{"compound": "CaMgFeH6", "space_group": "F-43m", "system": "+1.5% biaxial strain in the (110) plane", "method": "GW (G₀W₀@PBE)", "theoretical band-gap energy [eV]": 2.6}
{"compound": "PdPtSi", "space_group": "I-4m2", "method": "PET-OMat-S (machine-learned potential)", "remark": "doubtful", "formation enthalpy [eV/atom]": -0.7}
{"compound": "MoO9W2", "space_group": "Cmmm", "method": "PET-OMat-S (machine-learned potential)", "polycrystalline shear modulus in the Voigt-Reuss-Hill approximation [GPa]": 107.4, "Young's modulus (Voigt–Reuss–Hill average) [GPa]": 264.3}
{"compound": "MoN2Zr", "space_group": "P-3m1", "method": "SevenNet-0 (machine-learned potential)", "remark": "without LO-TO splitting", "top zone-centre optical mode [cm⁻¹]": 606}